Simulation summary

Si(100)-(2×1), with one OH and one H on each dimer, and every OH on the same side of the row, after 3.4 exchanges per nm² of OH for Cl, one impact of a neutral 25 eV Ar atom, normal incidence aimed 1.39 Å from Cl and 1.74 Å from Si, these being 1.9 Å above and 0.1 Å below the top respectively, slab at 0 K, at F_max on the projectile | PBEsol on r2SCAN geometries (remark: not checked against measurements; one trajectory, not a mean) | potential energy relative to the slab at rest and the projectile at infinity: 5.81 eV
initially bare rutile GeO2(110), after adsorbing 1.9 HCl per nm², 1.07 nm² cell | r2SCAN+rVV10 (remark: sensitive to the slab's thickness) | shift of the vacuum level from the unmodified surface, relative to the potential deep in the slab: -0.20 eV
amorphous InGaZnO_x (In/Ga/Zn molar ratio 3/1/1), O atom (bonded to 3 In and 1 Ga; 3.99 Å from the defect) at an O vacancy (charge 0; the missing O was bonded to 2 In and 1 Ga; nearest metals In at 1.4 Å, Ga at 1.8 Å, In at 2.9 Å, In at 3.3 Å and Zn at 3.5 Å) | HSE06 on r2SCAN geometries (remark: such values missed their lab check; a learned potential made the glass; includes a lasting rearrangement of the glass) | nuclear quadrupole coupling constant C_Q of ¹⁷O: -2.51 MHz
amorphous HfO₂ with 6.7 F atoms/nm², Cl atom (bonded to Mo; one of 2 alike) of intact adsorbed MoO2Cl2, θ = 0.84 nm⁻² | r2SCAN ΔSCF on r2SCAN+rVV10 geometries (remark: its lab check passed, but had no case like this; one small patch, and a learned potential made the glass; the surface is metastable, as it has a lower form; at best metastable, as a reacted form is lower; less sure, as electrons probably drifted into a level that the hole pulls down) | BE(Cl 2p3/2) relative to E_vac of the surface prior to adsorption (single-line experimental calibration): 205.99 eV